Computed values

Q: What does DFT (r2SCAN) give for a neutral vacancy on the Al sublattice (VAl) in Cr₄AlB₆ [Cmmm] (Al-rich)?
A: The unrelaxed E_form is 3.17 eV.

Q: What does DFT (r2SCAN) give for a neutral vacancy on the Mn sublattice (VMn) in Mg₂Mn₃ScS₈ [C2/m] (site 2a at 0 0 0, Mn-rich)?
A: The unrelaxed E_form is 5.08 eV.